DFT results

When Cu replacing Si (CuSi) in β-Y<sub>2</sub>Si<sub>2</sub>O<sub>7</sub> [C2/m, No. 12] (substitution level 1/6) is calculated with MACE-MPA-0 (machine-learned potential), the substitution energy is 9.49 eV.